formula, symmetry, system, theory, remark, result
the gas-phase dissociation MnCp(NH2)⁻ → MnCp + NH2⁻, -, -, ωB97M-V//ωB97X-D3(BJ), not checked against measurements, ΔE of dissociation at 0 K 2.97 eV
a-InZnO (In:Zn = 1:3), -, "O atom (neighbours Zn at 2.00 Å (which has 5 O), In at 2.03 Å (5 O), In at 2.05 Å (4 O); 2.31 Å from the defect) at an O vacancy (charge +2; the missing O was bonded to 2 In and 2 Zn; nearest metals In at 2.1 Å, Zn at 2.6 Å, Zn at 2.6 Å, In at 2.7 Å and Zn at 3.2 Å)", r2SCAN with half a core hole, such values missed their lab check; a learned potential made the glass; includes a lasting rearrangement of the glass, E_onset(with defect) − E_onset(without defect) for the same atom's O K-edge absorption -1.07 eV; O K-edge NEXAFS centroid shift referenced to the same atom without the defect 0.03 eV
single Mo atom adsorbed on the H-passivated Si(100)-2×1 surface with one H per dimer atom, -, -, DFT-PBEsol, "the same calculation in r2SCAN+rVV10 missed its lab check on barriers; the adatom is metastable, as it's lower once it enters or rearranges the surface; it may sink or react before it hops; it lies within the top layers, so is no ordinary adatom; it has partly or wholly broken a bond of the surface; assumes that the spin changes freely along the path", "ΔE_hop, second easiest direction 1.774 eV"
aqueous acid attack by H3O⁺ on cluster-modeled low-k organosilicate (Si(CH3)3-CH3) with hydrolytic Si-C bond rupture, -, "3 additional explicit water molecules, 1 M etchant, dissociative pathway", LC-ωPBE-D3(BJ)/SMD//B3LYP-D4, "this method missed its lab check; the change with temperature is unreliable; probably too high, as the hydronium must stay beside the bond", log10 of the pseudo-first-order Eyring rate constant per bond in s⁻¹ at 80 °C and 1 mol/L etchant -11.6; log10 of the pseudo-first-order Eyring rate constant per bond in s⁻¹ at 160 °C and 1 mol/L etchant -8.6
baddeleyite-type hafnium oxide, -, "Mg on the Hf site neighboring an O vacancy defect, charge -1, spin 1/2, on the O site with 3 Hf at a mean 2.08 Å, about C1 symmetry, nucleus: O with 3 Hf at 2.08 to 2.21 Å and 1 Mg at 2.33 Å, 4.43 Å from the atom with the most spin", r2SCAN on HSE06 geometries, -, ¹⁷O quadrupolar coupling constant C_Q 1.48 MHz; net spin within the atom's Voronoi cell 0.051 electrons
gaseous 4-MeOC6H4NH2⁺, -, "doublet, cation of: 4-methoxyaniline", ωB97X-D3(BJ), -, net Hirshfeld spin population at the O site 0.15; Hirshfeld ρ_s(CH3 group) 0.01
gas-phase dissociation AlMe(CF3) → AlMe + CF3, -, -, B2GP-PLYP-D3(BJ)//ωB97X-D3(BJ), not checked against measurements, bond dissociation energy at 0 K 1.85 eV
"amorphous multicomponent oxide with In, Ga and Zn cations in a mole ratio of 1:1:2", -, "O vacancy (charge +1; the missing O was bonded to 1 Ga and 3 Zn; nearest metals Ga at 1.8 Å, Zn at 2.1 Å, Zn at 2.2 Å, Zn at 2.2 Å and In at 2.9 Å)", DFT-r2SCAN, not checked against measurements; a learned potential made the glass; it may ionize in a larger cell; this form is never the stable one in HSE06, "square root of the second central moment of the full EPR spectrum due to In, Ga and H hyperfine interactions 41.0 mT; rms width of the whole ESR spectrum from In, Ga and H hyperfine coupling with the dominant nucleus omitted 16.4 mT; normalized participation ratio of the spin density (~160-atom cell) 0.080"
"tetragonal (P42/nmc) ZrO2 with Al on 6.25% of the cation sites, Y on 6.25% of the cation sites and compensating vacancies on 3.12% of the O sites", -, "stress-free, one quasi-random Zr28Al2Y2O62 cell", DFT-PBEsol, not checked against measurements, shortest axis of the pseudocubic unit cell 5.067 Å; intermediate-length cell edge in the pseudocubic setting 5.090 Å; largest pseudocubic lattice parameter 5.121 Å
gaseous Ag(allyl), -, name: (allyl)silver, ωB97M-V without VV10//ωB97X-D3(BJ), not checked against measurements, rotationally averaged electronic polarisability in the static limit 12.3 Å³
H_i in a-InGaZnO4 (quench rate 3 K/ps), -, "168-atom supercell, sample 2, E_F at the CBM, referenced to ½H2", DFT-r2SCAN, "a learned potential made the glass; the activation energy is too high, to judge by measurements", "E_form,min + E_mig (long-range), charge +1 0.18 eV"
Ru(cyclo[CH2CHCHCHCHCH])(CO)3 adsorbed on Ru(0001) precovered with 10.1 O per nm², -, 1.59 nm² surface supercell, rev-vdW-DF2, this method missed its lab check on clean surfaces; an adsorbed state may be short-lived, "E_ads − E_ads(clean surface), positive if weaker 2.57 eV"
"solution-phase Si–Br scission by HF (halogen-etched silicon model cluster SiH2(SiH3)–Br, water as solvent)", -, "extra explicit waters: 3, etchant: 1 M, mechanism: associative", DLPNO-CCSD(T)/CBS//B3LYP-D4 plus ωB97M-V/SMD solvation, this method missed its lab check, "Gibbs free energy of the reactant complex relative to the separated reactants at 25 °C 34.6 kJ mol⁻¹; relative Gibbs energy of the intermediate adduct (25 °C, separated reactants taken as zero) 10.0 kJ mol⁻¹; G(product complex) − G(separated reactants) at 25 °C -8.1 kJ mol⁻¹"
gas-phase dissociation TaCl(OEt)⁻ → Ta(OEt)⁻ + Cl, -, -, ωB97M-V//ωB97X-D3(BJ), not checked against measurements; a ground state's spin is unsure, ΔE of dissociation at 0 K 5.97 eV
gas-phase ion-pair formation e⁻ + GeMe2(vinyl) → GeMe(vinyl)⁺ + CH3⁻ + e⁻, -, -, PBE0-D3(BJ)//ωB97X-D3(BJ), not checked against measurements, thermochemical threshold at 0 K 9.85 eV
"hydrogen-passivated silicon (001) 2×1 surface with one Ga neighbour in the top layer, at the nearest equivalent site not bonded to the reaction site", -, "reaction H* + H* → H2(g) (recombinative desorption) at neighbouring atoms of two dimers in one row (Si-H and Si-H), no Ga–H bond, A = 2.36 nm²", transition-state theory on rev-vdW-DF2//r2SCAN+rVV10, r2SCAN+rVV10 missed its lab check on barriers, "log k (base 10, s⁻¹), 400 °C -1.0; log k (base 10, s⁻¹), 600 °C 2.5; log k (base 10, s⁻¹), 800 °C 4.7; log k (base 10, s⁻¹), 1000 °C 6.2"
rutile TiO2 supercell (8 formula units) with 1 Zr substituting for Ti, -, "stress-free, space group C2/m, the ideal rutile cell's axes a ≤ b, single domain at 0 K and fixed strain", DFT-PBEsol, the same calculation in r2SCAN+rVV10 missed its lab check; undoped rutile TiO2 comes out much too soft, smallest principal component of the static permittivity tensor 152; intermediate principal value of the static permittivity tensor 233; static dielectric constant ε_s (largest principal component) 330
V_O with 2 added H near the a-HfO2/a-InGa3Zn2O8 interface, -, "d_int = 2.0 Å (in a-HfO2, from interface #1)", DFT-HSE06, one site in one model; includes a wider rearrangement of the stack; a lower structure may be missing; the passivant doesn't stay bonded at the defect; not checked against measurements, "passivation reaction energy referenced to H2 molecules, with the Fermi level at mid-gap of amorphous InGa3Zn2O8 (negative = exothermic) -3.85 eV"
titanium disilicide (TiSi2), Fddd, "Ti–Si vacancy pair, a < b < c axis setting", RPBE, not checked against measurements, E_b (energy cost of separating the pair) for Si vacancy and Ti vacancy 0.48 eV
Al7 In1 N8, Cm, "Y on the In site, atomically ordered alloy, each species in equilibrium with its pure elemental phase", DFT-HSE06, a hybrid suits this metal reservoir poorly; not checked against measurements, formation energy ΔE_f with the Fermi level at the center of the bandgap -2.15 eV; favored charge state for the Fermi level at the gap center 0.00 e; formation energy at the VBM for charge state +1 -2.43 eV; formation energy at the VBM for charge state 0 -2.15 eV
"dissociative electron ionisation of an isolated WF4Cl2 molecule into WF3Cl2⁺, atomic fluorine and 2 outgoing electrons", -, -, r2SCAN-D4//ωB97X-D3(BJ), not checked against measurements, thermochemical threshold at 0 K 13.21 eV
wurtzite AlN with Be on 2.08% of the cation sites and O on 2.08% of the anion sites, -, "stress-free, one quasi-random Al47BeN47O cell, lowest unconstrained path found for polarization reversal in 48 formula units", HSE06 on r2SCAN+rVV10 geometries, -, theoretical energy band gap (at the transition state) 5.08 eV
gaseous Sb(CF3), -, name: (trifluoromethyl)antimony, ωB97M-V//ωB97X-D3(BJ), -, Sb 5p character of the added electron's orbital in the geometry-optimised anion 95 %; root-mean-square radius of the excess electron's orbital at the optimized anion geometry 1.9 Å
Ge4 S1 Se3, P-1, "B on the Se site, alloy with ordered site occupancy, 2i crystallographic site with 3 adjacent germanium atoms, 2.56 Å away on average", r2SCAN+rVV10, this charge state isn't settled, "nearest-neighbour distance d_NN of B (neighbour: Ge), charge -3 2.10 Å; displacement of B from the lattice site in charge state -3 0.22 Å"
gas-phase dissociative electron attachment e⁻ + InMe2(nBu) → InMe2 + nBu⁻, -, -, r2SCAN-D4//ωB97X-D3(BJ), not checked against measurements, thermochemical threshold at 0 K 2.43 eV
aqueous Si–Si hydrolysis of the silicon model cluster Si(OH)3–SiH3, -, "in neat water with 4 additional explicit waters, associative route", DLPNO-CCSD(T)/CBS//B3LYP-D4 plus ωB97M-V/SMD solvation, this method missed its lab check, ΔG‡ at 25 °C (maximum rise in G from the reactants or any prior minimum) 106.3 kJ mol⁻¹; decadic logarithm of the Eyring–Polanyi rate per bond in s⁻¹ at 25 °C in neat water -5.8
gaseous TaCl5, -, name: tantalum pentachloride, ωB97M-V//ωB97X-D3(BJ), -, energy of the relaxed cation relative to the cation at the neutral geometry -1.10 eV; ΔE for anion relaxation from the neutral equilibrium structure -0.27 eV
an isolated pair of neutral Sr and Ta atoms, -, "lowest electronic state found, head-on collision, by centre-of-mass energy", scalar-relativistic ωB97M-V, "not checked against measurements; lacks spin-orbit coupling, which matters here", distance of closest approach at 1 eV 2.394 Å; distance of closest approach at 3 eV 2.074 Å; distance of closest approach at 10 eV 1.754 Å; distance of closest approach at 30 eV 1.484 Å; distance of closest approach at 100 eV 1.190 Å
rock salt-type GaN:Sc (50% of cations), -, "fully relaxed, single Ga24Sc24N48 SQS", DFT-PBEsol, the same calculation in r2SCAN+rVV10 missed its lab check, energy referenced to the wurtzite polymorph 124.7 meV per formula unit
platinum silicide (PtSi), Pnma, "Si randomly substituted for Pt, 12.0 defects per 100 lattice sites, i.e. 24% of the Pt sublattice, static lattice, directionally averaged", PBEsol + Kubo-Greenwood, "not checked against measurements; the perfect host distorts too; part may come from the host's own distortion; the lattice partly rebuilt itself on relaxing; a cell changed shape, which a film might not allow; not fully relaxed", ρ_0 204 micro-ohm cm; concentration-normalised residual resistivity of the defects 17 μΩ cm per % of sites
aluminum nitride (AlN), -, "B on the N site, charge state -2, free-carrier scattering neglected, defect concentration 1 × 10²⁰ cm⁻³", PBEsol (partly with r2SCAN force constants) + T-matrix and Boltzmann transport, the same calculation in r2SCAN missed its lab check on dopants that give free carriers; the defect's scattering is probably a little low; the change in the bonds probably reaches beyond the atoms calculated, average phonon-defect scattering rate at 2 THz 1.0 ns⁻¹; average phonon-defect scattering rate at 3 THz 47 ns⁻¹; average phonon-defect scattering rate at 4 THz 23 ns⁻¹; average phonon-defect scattering rate at 6 THz 75 ns⁻¹; average phonon-defect scattering rate at 8 THz 86 ns⁻¹; average phonon-defect scattering rate at 12 THz 90 ns⁻¹
the gas-phase reaction SiI3N(C(CH3)(NCH(CH3)2))(CH(CH3)2) → CH3CH(CH3)NC(CH3)NC(CH3)CH3 + SiHI3, -, -, ωB97M(2)//PBE0-D3(BJ), not checked against measurements, ΔH_298K of reaction 172.7 kJ mol⁻¹